Crystal & System & Functional & Remark & Harmonic frequency [cm-1] & Harmonic LVM frequency (defect nitrogen as ¹⁵N instead of ¹⁴N) [cm-1] & Harmonic frequency ω with an O atom 1.44 Å away from the defect's N labeled as ¹⁸O instead of ¹⁶O [cm-1] \\
\hline
m-hafnium dioxide & hydrogen–nitrogen defect pair (H(i)–N(i)), charge +2, C1 symmetry, local vibrational mode: the 3rd highest of 4, a bend or wag of H across its bond to N & r²SCAN & the structure may be metastable in r2SCAN & 1339 & 1336 & 1336 \\